Computed values

| crystal | space group | system | theory | remark | result |
|---|---|---|---|---|---|
| solid Ti(C4H12AsClN2)(NMe2)Cl3 (C4H12AsClN2 has SMILES CN(C)[As](Cl)N(C)C) | - | crystalline molecular solid, P21/c symmetry, primitive-cell Z = 4 | r²SCAN+rVV10//rev-vdW-DF2 | the same calculation in rev-vdW-DF2 missed its lab check on differences between like compounds | ΔH<sub>sub</sub>(298 K) 129.5 kJ mol⁻¹ |
| orthorhombic (Pca2_1) Hf<sub>0.5</sub>Zr<sub>0.5</sub>O<sub>2</sub>(001) ferroelectric capacitor with Mo(110) electrodes at zero bias | - | 8 cation monolayers, chemically ordered alloy, epitaxially strained bcc Mo, ideal abrupt monodomain, nonpolar reference cubic fluorite, P up from the bottom to the top electrode, single interstitial O between cation planes 2 and 3 (from the bottom), one per 79 Å² of cell area, charge-neutral, planes counted from the interface P points away from (the bottom) | r²SCAN+rVV10 | not checked against measurements | Bader charge averaged over the cations in cation plane 7 2.66 e; Bader charge averaged over the cations in cation plane 8 2.26 e |
| Lu–Ta pair (neutral atoms, isolated) | - | classical trajectories on the repulsive branch of the lowest potential curve found, at the stated c.m. energy | scalar-relativistic ωB97M-V | not checked against measurements | diffusion cross section at 100 eV 5.05 Å²; diffusion cross section at 300 eV 3.39 Å²; diffusion cross section at 1000 eV 2.06 Å²; diffusion cross section at 3000 eV 1.23 Å² |
| hydroxylated (001) surface of monoclinic HfO<sub>2</sub> with 7.6 bridging OH groups per nm² | - | O atom (bonded to H and O, and to Hf of the surface) of intact adsorbed H2O2, surface coverage 0.95 nm⁻² | PBEsol ΔSCF on r²SCAN+rVV10 geometries | not checked against measurements; less sure, as electrons probably drifted into a level that the hole pulls down | O 1s binding energy shift relative to the O atom bonded to H and O in gas-phase H<sub>2</sub>O<sub>2</sub> -1.06 eV |
| anatase TiO<sub>2</sub>(001) ALD starting surface with 4.7 terminal hydroxyls (OH) per nm² | - | reaction O-Ti(OiPr)3* → O-Ti(OH)(OiPr)2* + MeCH=CH2 (alkene elimination; following O-H* + Ti(OiPr)4 → O-Ti(OiPr)3* + iPrOH; the grafted Ti is bonded to one O and one OH of the surface), 1.28 nm² supercell | transition-state theory on HSE06-D3(BJ)//r²SCAN+rVV10 | not checked against measurements; the forward barrier counts from a state in which a bond has already changed | base-10 logarithm of the rate constant (s⁻¹) at 100 °C, with an intermediate as the initial state -11.8; base-10 logarithm of the rate constant (s⁻¹) at 200 °C, with an intermediate as the initial state -6.5; base-10 logarithm of the rate constant (s⁻¹) at 300 °C, with an intermediate as the initial state -3.0; base-10 logarithm of the rate constant (s⁻¹) at 400 °C, with an intermediate as the initial state -0.6 |
| Ge4Se3S | P-1 | Co on Ge's site, an ordered alloy, on the 2i site with 1 S + 2 Se neighbours at a mean 2.53 Å | r²SCAN+rVV10 with HSE06 band edges | a further charge may be stable; this method missed its lab check | q<sub>max</sub> (stable charge states) 0.00 e; lowest thermodynamically stable charge state -1 e |
| a-InGaZnO (In:Ga:Zn = 3:2:1) | - | In atom (bonded to 6 O; 3.44 Å from the defect) at an O vacancy holding two H (charge +2; as one H on metal and a hydroxyl; the missing O was bonded to 2 In and 1 Ga; nearest metals In at 2.0 Å, In at 2.1 Å, Ga at 2.8 Å, Ga at 3.0 Å and Ga at 3.4 Å) | r²SCAN | such values missed their lab check, which had only other elements; a learned potential made the glass; the sign means little, as η is near 1 | ¹¹⁵In quadrupolar coupling constant C_Q -285 MHz; EFG tensor asymmetry 0.93 |
| Si–N bond cleavage in the silicon nitride cluster model SiF<sub>3</sub>-N(SiH<sub>3</sub>)<sub>2</sub> by HF with H<sub>3</sub>PO<sub>4</sub> in aqueous solution | - | with 3 extra water molecules treated explicitly, 1 mol L⁻¹ preassembled etchant, via an associative pathway | r²SCAN-D4/SMD//B3LYP-D4 | this method missed its lab check; another of the molecules may react from a side branch more easily; ωB97M-V's Si-N barriers are far below those from measured etch rates | ΔG‡ at 25 °C (maximum rise in G from the reactants or any prior minimum) 30.4 kJ mol⁻¹; log10 of the per-bond transition state theory rate in s⁻¹ at 25 °C with 1 M preformed etchant complex 7.5 |
| fragmentation of surface-bound Mo(NH)(PF<sub>3</sub>) into surface-bound Mo(PF<sub>3</sub>) and NH on the (001) face of beta-Mo<sub>2</sub>N terminated by molybdenum and nitrogen | - | - | rev-vdW-DF2 | this method puts whole depositions too far uphill | ΔE<sub>rxn</sub> (species adsorbed separately) 0.31 eV |
| bare α-quartz SiO2(0001), closed by siloxane bridges | - | Cl atom (in Cl3Hf; bonded to Hf; Cl-Hf 2.30 Å; one of 2 alike) of the adsorbed product of the step HfCl4 → HfCl3* + Cl*, coverage 0.70 per nm² | r²SCAN ΔSCF on r²SCAN+rVV10 geometries | its lab check passed, but had no case like this; the product may have lower forms | binding energy E<sub>b</sub> of the chlorine 2p3/2 level with respect to the vacuum level of the surface without adsorbates (calibrated to one measured line) 204.56 eV |
| Al(CH3)2 adsorbed on Al-terminated Al3Ti(110) precovered with 17.1 Al per nm² | - | 1.4 nm² cell | r²SCAN+rVV10//rev-vdW-DF2 | the same calculation in rev-vdW-DF2 missed its lab check on clean surfaces | E<sub>form</sub> (ref. Al(s), CH<sub>4</sub>(g), H<sub>2</sub>(g)) 0.77 eV |
| InGaZnO4 | P2/m | Al on Zn's site next to Li on Zn's site, with its cations ordered, net spin 1 μB at charge +1 and 0 μB at charge 0 | HISS + one-dimensional multiphonon theory with HSE06 coupling | other routes probably dominate; such values missed their lab check badly, and real capture can be far faster | electron-capture cross section of the +1 charge state at 300 K, direct multiphonon process 2e-22 cm² |
| amorphous In-Ga-Zn oxide (In:Ga:Zn = 4:2:3) | - | O atom (neighbours Ga at 1.90 Å (which has 4 O), Zn at 1.96 Å (4 O), In at 2.13 Å (5 O), Zn at 2.14 Å (4 O); 2.1 Å from the defect) at an O vacancy (charge +2; the missing O was bonded to 1 Ga and 2 Zn; nearest metals Zn at 2.0 Å, Ga at 2.1 Å, Zn at 2.3 Å, In at 3.5 Å and Ga at 3.6 Å), 1 eV broadening, energy scale calibrated to ZnO's measured peak | r²SCAN with a full core hole | such values missed their lab check; a learned potential made the glass | O K-edge XANES onset energy at σ = 0.25 Mb 532.31 eV; O K-edge XAS centroid (528–548 eV) 538.64 eV; E<sub>peak</sub> (O K-edge XAS, peak 1 of 3) 534.6 eV; O K-edge absorption peak energy (2nd of 3 peaks) 538.6 eV; O K-edge XAS peak energy E<sub>peak</sub> (3rd of 3) 540.9 eV |
| Al(CH3)2 adsorbed on Al-terminated γ-TiAl(110) precovered with 10.2 CH3 per nm² | - | supercell area of 1.37 nm² | rev-vdW-DF2 | the surface itself rearranges; a bond is so stretched that an adsorbate may be little more than its pieces; the layer rearranges into a higher form than its reference, and a lower one may exist; an adsorbed state may be short-lived; the layer has a lower arrangement that the search missed; may include a further rebuilding of the surface | net atoms-in-molecules (AIM) charge of the adsorbate -0.50 e; ΔWF on adsorption -0.15 eV; upper end of the adsorbate's harmonic vibrational spectrum 3042 cm⁻¹ |
| *MoI<sub>4</sub> → *MoI<sub>3</sub> + *I on Mo(110) predosed with silicon to 10.7 atoms nm⁻² | - | supercell area of 1.12 nm² | harmonic transition-state theory on RPBE//rev-vdW-DF2 | may be too fast, as any rise to the separated fragments isn't counted | log₁₀ of the surface reaction probability per collision from the gas phase at 300 °C 0.0 |
| In-Ga-O in the amorphous phase (In:Ga at. ratio 1:2) | - | O atom (bonded to 2 In and 1 Ga; 3.81 Å from the defect) at interstitial H (charge -1; as a hydroxyl; nearest metals Ga at 2.3 Å, Ga at 2.5 Å, In at 2.5 Å, Ga at 2.9 Å and In at 3.0 Å) | HSE06 on r²SCAN geometries | such values missed their lab check; a learned potential made the glass; metals trap two of the electrons, and in HSE06 such forms are almost never as stable as charge +1; includes a lasting rearrangement of the glass | C_Q (e²qQ/h) of ¹⁷O 4.04 MHz |
| reaction Ti(CH3CH(CH3)O)* → Ti(CH3CH(CH2)O)* + H* on Si/Ti-terminated Ti5Si3(0001) | - | - | RPBE//rev-vdW-DF2 | this method puts whole depositions too far uphill; the program warned about an electronic state | ΔE<sub>rxn</sub> (species adsorbed separately) -1.02 eV |
| monoclinic O<sub>2</sub>Zr | - | Nb-for-Zr substitution next to an O monovacancy (NbZr–VO), charge state +2, total spin 1/2, O site with CN = 3 (avg. O–Zr 2.09 Å), point group ≈ C1 | PBEsol on HSE06 geometries | - | combined contribution of all niobium atoms to the net spin magnetisation 0.58 electrons; combined contribution of all oxygen atoms to the net spin magnetisation 0.27 electrons; combined contribution of all zirconium atoms to the net spin magnetisation 0.15 electrons |
| the reaction 2 NiCp2(g) + 13/4 [AlH(CH3)2]2(g) → Ni2Al3(s) + 7/2 Al(CH3)3(g) + 4 CpH(g) + 5/2 CH4(g) | - | - | rev-vdW-DF2 | this method missed its lab check, putting depositions too far uphill | reaction energy (electronic) -4.53 eV; reaction free energy at 200 °C with each gas at 1 bar -7.35 eV; reaction free energy at 300 °C with each gas at 1 bar -7.98 eV; reaction free energy at 400 °C with each gas at 1 bar -8.59 eV |
| HfZrO4 | Pc | C on O's site, on the O site with 2 Hf + 2 Zr neighbours at a mean 2.19 Å, net spin 1 μB at charge +3 and 0 μB at charge +2 | DD-r²SCAN | it has rearranged away from the named sites; the host also self-traps holes; such values missed their lab check | vertical photoluminescence energy for hole capture at charge +2 2.18 eV; vertical photoionization energy for hole emission from charge state +3 4.50 eV |
| Ga-Zn-O in the amorphous phase (Ga:Zn at. ratio 1:1) | - | O atom (neighbours Ga at 1.82 Å (which has 3 O), Ga at 1.89 Å (4 O), Zn at 1.93 Å (3 O); 2.92 Å from the defect) at an O vacancy (charge +2; the missing O was bonded to 2 Ga and 2 Zn; nearest metals Ga at 2.5 Å, Zn at 2.6 Å, Zn at 3.0 Å, Ga at 3.1 Å and Zn at 3.1 Å), 1 eV smearing, energy calibration from the experimental ZnO peak position | r²SCAN with a full core hole | such values missed their lab check; a learned potential made the glass | O K-edge XANES onset energy at σ = 0.25 Mb 532.64 eV; O K-edge XAS centroid (528–548 eV) 538.80 eV; E<sub>peak</sub> (O K-edge XAS, peak 1 of 2) 533.9 eV; O K-edge absorption peak energy (2nd of 2 peaks) 538.6 eV |
| Sc-doped monoclinic HfO<sub>2</sub> (P21/c) with Sc on 6.25% of cation sites and charge-compensating vacancies on 1.56% of O sites | - | polar-phase (111) in-plane lattice, ε<sub>∥</sub> = -3%, this phase in its lowest-energy epitaxial orientation, single quasirandom Hf<sub>30</sub>Sc<sub>2</sub>O<sub>63</sub> supercell | r²SCAN | not checked against measurements; the monoclinic phase is strongly distorted | total energy relative to the ferroelectric orthorhombic (Pca2_1) film -28.6 meV per formula unit |
| gas-phase dissociative ionization e⁻ + LaCl2(OtBu) → LaCl2 + OtBu⁺ (rearranged) + 2 e⁻ | - | - | B2GP-PLYP-D3(BJ)//ωB97X-D3(BJ) | not checked against measurements | 0 K thermochemical threshold energy 10.93 eV |
| dissociation of adsorbed TaF into adsorbed Ta and F on the Al-terminated Al<sub>3</sub>Ta(110) surface precovered with 9.3 C per nm² | - | supercell area of 1.4 nm² | harmonic transition-state theory on optB88-vdW//rev-vdW-DF2 | the same calculation in rev-vdW-DF2 missed its lab check on clean surfaces' barriers; the surface itself rearranges; the layer rearranges into a lower form than its reference; an adsorbed state may be short-lived; the layer has a lower arrangement that the search missed; the barrier may be too high, as the path starts above the reactants' lowest state; the saddle has no imaginary mode on a rigid slab; counts from the reactant's rearranged layer; the top may be too high, as its layer is in a higher form than the reactant's; the search may have missed a lower arrangement of the layer; may include a further rebuilding of the surface; the barrier may be too low, as DFT didn't follow the whole path | log₁₀ of the forward rate constant k<sub>f</sub> (s⁻¹) at 200 °C -4.7; log₁₀ of the forward rate constant k<sub>f</sub> (s⁻¹) at 300 °C -1.7; log₁₀ of the forward rate constant k<sub>f</sub> (s⁻¹) at 400 °C 0.4 |
| clean GaAs (110) | - | reaction NH2N(CH3)2(g) → NH2* + N(CH3)2* (dissociative adsorption; NH2 goes to the As atom and N(CH3)2 to the Ga atom) at two bonded surface atoms (bare Ga and bare As), 1.35 nm² supercell | HSE06-D3(BJ)//r²SCAN+rVV10 | not checked against measurements | binding energy before reaction (negative if bound) -1.51 eV; E<sub>rxn</sub> (product vs. separated reactants) -1.24 eV |
| cleavage of the Sn–O bond by aqueous HF<sub>2</sub>⁻ in the Sn(OH)<sub>3</sub>-OSn(OH)<sub>3</sub> cluster model of SnO<sub>2</sub> | - | 4 added explicit waters, c(etchant) = 1 mol/L, via initial addition of the new group to the metal | ωB97M-V/SMD//B3LYP-D4 | this method missed its lab check; the metal has fewer neighbors than in many solids, so may react far more easily than its film; the metal may hold too few waters; ωB97M-V's barriers on metals are below measured ones; forms with a further bridge, which can be much lower, were left out | ΔG‡ at 25 °C (maximum rise in G from the reactants or any prior minimum) 52.1 kJ mol⁻¹; log10 of the Eyring rate constant per bond (s⁻¹) at 25 °C and 1 M etchant 3.7 |
| Ge vacancy near the SiO<sub>2</sub>/Si<sub>0.75</sub>Ge<sub>0.25</sub>(110) interface (Si<sub>0.75</sub>Ge<sub>0.25</sub> strained to Si) | - | in Si<sub>0.75</sub>Ge<sub>0.25</sub>, 4.6 Å from interface 2, bonded to 4 Si atoms | HSE06 | one site in one model; a nearby site is lower; a lower state of another sort isn't counted; includes a wider rearrangement of the stack; the carrier is trapped on other atoms nearby; its rebonding leaves an atom further out short of a bond; this method missed its lab check | effective correlation energy U for defect charge q = -1 -2.94 eV |
| Be diffusion along the Σ11 (113)[1-10] symmetric tilt grain boundary in fcc Rh | - | - | PBEsol | the same calculation in r2SCAN missed its lab check | E<sub>m</sub> of the substitutional Be–Rh vacancy pair along [1-10] 1.14 eV; E<sub>m</sub> of the substitutional Be–Rh vacancy pair along [33-2] 1.43 eV; migration energy of the Be interstitial or interstitialcy along [1-10] 2.60 eV; migration energy of the Be interstitial or interstitialcy along [33-2] 2.98 eV |
| CSi | P6<sub>3</sub>mc | arsenic on the silicon sublattice at the Si core of a vacancy-type Frank partial, 4H polytype, b = 1/4[0001], line direction ⟨11-20⟩, fault plane (0001), lowest-energy core found, one defect every 12.3 Å along the line | HSE06 on r²SCAN geometries | the same calculation in r2SCAN missed its lab check in Si | defect–dislocation interaction energy, attraction counted as positive, Fermi energy 0.59 eV above the valence band edge 0.96 eV; defect–dislocation interaction energy, attraction counted as positive, Fermi energy 2.27 eV above the valence band edge 1.91 eV |
| BeO | P63mc | cleavage on the (10-10) plane, wurtzite structure, cut between atomic planes 1.56 Å apart, with Be and O outermost on both sides | r²SCAN | on a k-mesh that may miss the band edges | calculated E<sub>g</sub> with the two halves rigidly pulled apart by 1.05 Å 5.75 eV; calculated E<sub>g</sub> with the two halves rigidly pulled apart by 1.4 Å 4.96 eV; calculated E<sub>g</sub> with the two halves rigidly pulled apart by 1.9 Å 4.32 eV; calculated E<sub>g</sub> with the two halves rigidly pulled apart by 2.6 Å 3.95 eV; calculated E<sub>g</sub> with the two halves rigidly pulled apart by 3.6 Å 3.91 eV |
| In-Zn-O in the amorphous phase (In:Zn at. ratio 2:1) | - | In atom (bonded to 5 O and 1 H; to 5 O without the defect; 2.15 Å from the defect) at two interstitial H from a split H2 (charge 0; as one H on metal and a hydroxyl; the metals nearest to either H are Zn at 1.7 Å, In at 2.1 Å, In at 2.6 Å, In at 2.8 Å and In at 2.9 Å) | r²SCAN | not checked against measurements; a learned potential made the glass; with the core hole its sign may differ | ΔE<sub>B</sub>(In 1s, initial state) with respect to the pristine-film In average 0.13 eV; initial-state ΔBE(In 1s) vs. the same atom without the defect -0.14 eV |
| amorphous In-Ga oxide (In:Ga = 3:1) | - | H atom (of a hydroxyl; nearest O at 0.995 and 1.54 Å; its O has Ga at 1.91 Å (which has 4 O), In at 2.23 Å (6 O)) at interstitial H (charge -1; as a hydroxyl; nearest metals Ga at 2.3 Å, In at 2.7 Å, In at 2.8 Å, In at 2.9 Å and In at 3.1 Å) | LAK on r²SCAN geometries | such values missed their lab check, which had only other elements; a learned potential made the glass; metals trap two of the electrons, and in HSE06 such forms are almost never as stable as charge +1; includes a lasting rearrangement of the glass | ²H NMR quadrupolar coupling parameter C_Q 0.196 MHz; EFG tensor asymmetry 0.03 |